First-principles data

formula & system & theory & remark & log10 k$_{HPL}$ at 100 °C (k in cm³/molecule/s) & log10 k$_{HPL}$ at 200 °C (k in cm³/molecule/s) & log10 k$_{HPL}$ at 300 °C (k in cm³/molecule/s) & log10 k$_{HPL}$ at 400 °C (k in cm³/molecule/s) \\
\hline
reaction of Hf(CH$_{3}$O)$_{3}$I with HI to form Hf(CH$_{3}$O)$_{2}$I$_{2}$ and CH$_{3}$OH in the gas phase & - & transition-state theory with Eckart tunneling on ωB97M-V//ωB97X-D3(BJ) & this method missed its lab check on rates & -14.6 & -14.4 & -14.3 & -14.2 \\
reaction of Sn(CH$_{3}$)$_{3}$I with HI to form Sn(CH$_{3}$)$_{2}$I$_{2}$ and CH$_{4}$ in the gas phase & - & transition-state theory with Eckart tunneling on CCSD(T)//ωB97X-D3(BJ) & the same calculation in ωB97M-V missed its lab check on rates; its basis overbinds saddles with such heavy atoms, so the barrier is probably too low & -25.7 & -23.2 & -21.5 & -20.3 \\
gas-phase reaction Ru(EtCp)(dmpd) + Si(NH2)4 → Ru(dmpd)(NH2) + Si(NH2)3(cyclo[C(CH2CH3)CHCHCHCH]) & second reactant: a molecular model of an amino group; surface modeled: silicon nitride; dmpd: 2,4-dimethylpentadienyl & transition-state theory with Eckart tunneling on r2SCAN-D4//ωB97X-D3(BJ) & not checked against measurements; another of the model's groups binds in the highest saddle, which may lie too low; a lower saddle may exist & -47.0 & -39.7 & -35.7 & -32.8 \\
homogeneous gas reaction Sn(CH$_{3}$)$_{4}$ + SiF$_{2}$ → Sn(SiF$_{2}$CH$_{3}$)(CH$_{3}$)$_{3}$ (bond insertion) & - & transition-state theory with Eckart tunneling on CCSD(T)//ωB97X-D3(BJ) & the same calculation in ωB97M-V missed its lab check on rates; may be far slower at low pressure; its basis overbinds saddles with such heavy atoms, so the barrier is probably too low & -26.2 & -23.7 & -22.0 & -20.8 \\
reaction of SiCl(CH$_{3}$)$_{3}$ with PH$_{3}$ to form CH$_{3}$SiCl(CH$_{3}$)PH$_{2}$ and CH$_{4}$ in the gas phase & - & transition-state theory with Eckart tunneling on ωB97M-V//ωB97X-D3(BJ) & this method missed its lab check on rates & -52.5 & -44.4 & -39.0 & -35.2 \\
gas-phase reaction of the precursor Ir(hfac)(CO)$_{2}$ with the co-reactant CH$_{3}$OH, giving IrH(CH$_{3}$O)(hfac)(CO)$_{2}$ by oxidative addition & hfac: hexafluoroacetylacetonate & transition-state theory with Eckart tunneling on PBE0-D3(BJ)//ωB97X-D3(BJ) & the same calculation in ωB97M-V missed its lab check on rates; may be far slower at low pressure & -35.3 & -31.0 & -28.1 & -26.0 \\
the gas-phase abstraction Mo((CH3)3CN)2Cl2 + CH3 → Mo(CH3C(CH2)(CH3)N)((CH3)3CN)Cl2 + CH4 & - & transition-state theory with Eckart tunneling on r2SCAN-D4//ωB97X-D3(BJ) & not checked against measurements & -17.6 & -16.8 & -16.2 & -15.7 \\
SiF$_{2}$(CH$_{3}$)(N(CH$_{3}$)$_{2}$)(g) + HF(g) → SiF$_{3}$N(CH$_{3}$)$_{2}$(g) + CH$_{4}$(g) & - & transition-state theory with Eckart tunneling on CCSD(T)//ωB97X-D3(BJ) & the same calculation in ωB97M-V missed its lab check on rates & -33.9 & -29.7 & -27.0 & -25.0 \\